{"formula": "rhombohedral Sr₂AuAl", "sg": "R3m", "case": "(112̄0) slab, 9.0 Å film", "xc": "r2SCAN", "calculated band gap [eV]": 0.00}
{"formula": "UWO₄F₄", "case": "2D sheet", "xc": "r2SCAN", "calculated band gap [eV]": 0.40}
{"formula": "CdPbHg2Zn2S6", "sg": "P1", "xc": "HSE06@PBE", "calculated band gap [eV]": 1.53}
{"formula": "cubic YAg₂Al", "sg": "Fm3̄m", "case": "(110) slab, 4.8 Å film", "xc": "HSE06", "calculated band gap [eV]": 0.00}
{"formula": "orthorhombic InGaBSb₃", "sg": "Imm2", "xc": "PBEsol", "calculated band gap [eV]": 0.00}
{"formula": "rhombohedral Y₄PdCu₂Zn", "sg": "R3̄m", "case": "(112̄0) slab, 12.2 Å film", "xc": "PBEsol", "calculated band gap [eV]": 0.00}
{"formula": "monoclinic Y₂IrNi", "sg": "P2₁/m", "case": "(010) slab, 4.1 Å film", "xc": "HSE06", "calculated band gap [eV]": 0.00}
{"formula": "LiInSi₂O₆ clinopyroxene", "case": "(001) slab, 7.6 Å film", "xc": "vdW-DF-C09", "calculated band gap [eV]": 1.41}